{"formula": "VSn3S3Se5", "sg": "Pm, monoclinic", "case": "two-dimensional structure, 1 layer", "xc": "rVV10", "density of states within about 0.2 eV of the Fermi level [states/eV per atom]": 0.276, "spin polarisation near the Fermi level [%]": 54.45, "largest spin moment on one atom [μB]": 0.746}
{"formula": "TaNbMoP3", "sg": "Cm", "case": "(010) surface, 8.2 Å film", "xc": "AM05", "density of states within about 0.2 eV of the Fermi level [states/eV per atom]": 0.732}
{"formula": "ScIrCoIn", "sg": "F-43m, cubic", "case": "(110) facet, 8.9 Å film", "xc": "hybrid DFT (HSE06)", "density of states within about 0.2 eV of the Fermi level [states/eV per atom]": 0.507}
{"formula": "MgZr2Ti", "sg": "P4/mmm, tetragonal", "case": "(110) facet, 8.5 Å film", "xc": "DFT-PBEsol", "density of states within about 0.2 eV of the Fermi level [states/eV per atom]": 1.277}
{"formula": "V4InGaC2", "sg": "P-6m2", "xc": "DFT (r2SCAN)", "density of states within about 0.2 eV of the Fermi level [states/eV per atom]": 0.591}
{"formula": "YMn4Si2", "sg": "Cmmm, orthorhombic", "xc": "DFT (LDA)", "density of states within about 0.2 eV of the Fermi level [states/eV per atom]": 0.656}
{"formula": "PtGaGe", "sg": "F-43m, cubic", "case": "(110) facet, 10.5 Å film", "xc": "DFT (LDA)", "remark": "doubtful", "density of states within about 0.2 eV of the Fermi level [states/eV per atom]": 0.404}
{"formula": "GdScGe", "sg": "I4/mmm, tetragonal", "case": "(100) facet, 8.4 Å film", "xc": "DFT (r2SCAN)", "density of states within about 0.2 eV of the Fermi level [states/eV per atom]": 0.617, "spin polarisation near the Fermi level [%]": 71.81, "largest spin moment on one atom [μB]": 7.041}
{"formula": "CaPtPdGa2", "sg": "P4/nmm, tetragonal", "case": "(100) facet, 6.1 Å film", "xc": "r²SCAN+SOC", "remark": "doubtful", "density of states within about 0.2 eV of the Fermi level [states/eV per atom]": 0.385}
{"formula": "TaNb2Mo5", "sg": "I4/mmm, tetragonal", "case": "(100) facet, 6.7 Å film", "xc": "DFT (r2SCAN)", "density of states within about 0.2 eV of the Fermi level [states/eV per atom]": 1.053}
{"formula": "AuAgCuIn", "sg": "P3m1", "case": "(11-20) surface, 8.9 Å film", "xc": "SOGGA", "remark": "doubtful", "density of states within about 0.2 eV of the Fermi level [states/eV per atom]": 0.376}
{"formula": "Sr2Ag2In", "sg": "C2/c, monoclinic", "case": "(100) facet, 10.2 Å film", "xc": "r²SCAN+D4", "density of states within about 0.2 eV of the Fermi level [states/eV per atom]": 0.575}
{"formula": "RhCoNiAl3", "sg": "P4mm, tetragonal", "case": "(110) facet, 4.1 Å film", "xc": "DFT-PBEsol", "density of states within about 0.2 eV of the Fermi level [states/eV per atom]": 0.777, "largest spin moment on one atom [μB]": 0.000}
{"formula": "Ba2AgCu", "sg": "R3m, rhombohedral", "case": "(11-20) facet, 6.9 Å film", "xc": "AM05", "density of states within about 0.2 eV of the Fermi level [states/eV per atom]": 0.556}
{"formula": "Au3In3Sb", "sg": "R-3, rhombohedral", "case": "(11-20) facet, 8.3 Å film", "xc": "r²SCAN+D3(BJ)-ATM", "remark": "doubtful", "density of states within about 0.2 eV of the Fermi level [states/eV per atom]": 0.352}
{"formula": "ZrB2", "case": "(10-11) film, about 13 Å thick, with Ti for the outermost Zr", "xc": "hybrid DFT (HSE06)", "density of states within about 0.2 eV of the Fermi level [states/eV per atom]": 0.168}